{"compound": "La2Hf2O7 (amorphous)", "system": "reaction La-O + HF → La-F + H-O of one molecule with one La-O bond, at a single 2.43 Å bond chosen for a low-lying transition state, where the attacked La has 5 O neighbours and the leaving O has 1 Hf and 2 La neighbours at 118° and 129° to that bond, in the product", "method": "r2SCAN+rVV10", "remark": "a learned potential made the glass; other bonds change too; the molecule falls apart with no barrier; the attacked bond doesn't fully break", "d(La–O) between the attacked and leaving atoms [Å]": 2.56, "distance between the attacked La and the F of the molecule [Å]": 2.48, "r(F_mol···H_transferred) [Å]": 3.66, "r(leaving O···transferred H) [Å]": 0.98}